First-principles data

| Crystal | Space group | Case | Functional | Remark | Result | measured |
|---|---|---|---|---|---|---|
| SnGeO4(001) surface | #14 | 10.2 Å film | PBEsol | - | VBM depth below vacuum 7.34 eV | - |
| Nb2W3 | I4/mmm | neutral W vacancy (next to 8 W), 25-atom cell | rev-vdW-DF2 | - | density of electronic states g(E) within roughly 0.4 eV on either side of the Fermi level 0.755 states/eV per atom | - |
| tantalum niobium carbide Ta2Nb4C3 | #8 | neutral vacant tantalum site (VTa) (site 2 of 2), 27-atom cell | LDA | - | density of electronic states g(E) within roughly 0.4 eV on either side of the Fermi level 0.511 states/eV per atom | - |
| chalcopyrite BeSiAs2 | - | - | r2SCAN | - | K_0 85 GPa | - |
| tantalum vanadium niobium oxide TaVNb2O10 | #6 | - | revPBE+U | - | calculated band gap E_g 2.05 eV | - |
| CuSi2N3(110) surface | #36 | 14.2 Å film | r2SCAN | - | E_vac − E_CBM 2.22 eV | - |
| Mn2Co2AlIn3 intermetallic | #69 | - | PBE | doubtful: the cell and its end members may not have kept one structure | formation energy referenced to the P4/mmm phases of MnCoAl2 and MnCoIn2 74.90 meV/atom | - |
| NiAg2Cu2Al5 | Cm | (010) surface, 4.1 Å film | r2SCAN | - | density of electronic states g(E) within roughly 0.2 eV on either side of the Fermi level 0.600 states/eV per atom | - |
| silicon phosphide (SiP) | - | neutral silicon on the phosphorus site (SiP) (site 3 of 3) in a sheet, 36-atom cell | HSE06@PBE | doubtful | VBM depth below vacuum 5.74 eV | - |
| barium strontium tin oxide Ba3SrSn4O12 | #25 | - | rigid-ion Morse (force field) | doubtful | K_0 154 GPa | - |
| NaHg intermetallic | #63 | (001) surface plane, 5.3 Å film | r2SCAN | doubtful: it includes the strain energy of another functional's geometry | specific surface energy 0.30 J m-2 | - |
| GeSiN2O | P21 | (100) surface, 4.8 Å film | PBE | - | E_vac − E_CBM 4.23 eV | - |
| Ga4Al3As6Sb | I-4m2 | - | PBEsol+D3(BJ) | - | formation energy -0.26 eV per atom | - |
| half-Heusler PtMnSb | - | - | BLYP | - | magnetic moment 1.34 μB per atom | saturation moment per atom 1.33 μB (C1_b half-Heusler) |
| Hf2Ti2NbN5 | R3m | neutral Ti vacancy (site 2 of 2), 40-atom cell | r2SCAN | - | density of electronic states g(E) within roughly 0.4 eV on either side of the Fermi level 0.344 states/eV per atom | - |
| rutile magnesium fluoride | #136 | neutral vacant fluorine site (VF), 24-atom cell | HSE06@PBE | - | calculated max. energy gap near E_F 6.199 eV; calculated HOMO-LUMO gap 1.481 eV | undoped MgF2 (P42/mnm): band gap 12.0 eV |
| strontium copper oxide SrCu2O3 | #59 | substitutional yttrium impurity at the strontium site (YSr), 1 in 8 | r2SCAN | - | density of electronic states g(E) within roughly 0.4 eV on either side of the Fermi level 0.308 states/eV per atom | - |
| yttrium scandium aluminum nitride YSc3AlN5 | #8 | - | TPSS | - | calculated max. energy gap near E_F 0.279 eV; calculated HOMO-LUMO gap 0.279 eV | - |
| rocksalt strontium oxide(110) surface | - | 3.6 Å film | HSE06@PBE | - | calculated E_g (direct) 3.184 eV | bulk SrO (NaCl type, Fm-3m): smallest direct gap 5.79 eV (single crystal, 2 K, direct gap at X point) |
| Mo2SeTe3 | Pmn21 | - | vdW-DF-cx | - | directional harmonic mean hole mass ⟨1/m_h*⟩⁻¹ 1.475 m0 | - |
| GeSi2N4 | #11 | substitutional vanadium impurity at the silicon site (site 1 of 2), 1 in 8 | PBEsol | - | a-axis length 7.820 Å; length of lattice vector b 3.005 Å; c lattice constant 7.818 Å; doped-site bond distance d_avg, averaged over the 4 nearest neighbours 1.845 Å; per-atom volume change ΔV/V_0 1.857 % | - |
| tin(II) iodide (SnI2) | #164 | - | PBE+D3(BJ) | - | a-axis length 4.470 Å; c lattice constant 6.967 Å; volumetric mass density 5.131 g/cm^3; average nearest-neighbor distance ⟨d_NN⟩ 3.187 Å; Sn–neighbour distance averaged over the 6 closest atoms 3.187 Å | SnI2 (monoclinic, C2/m): density 5.28 g/cm³ |
| yttrium orthoaluminate (YAlO3) | #167 | (11-20) surface plane, 8.0 Å film | PBE | - | E_vac − E_CBM 2.50 eV | - |
| PtSnS2Se2 | #10 | nanosheet, 3 layers | LDA | - | cleavage energy E_cl 0.27 J m-2 | - |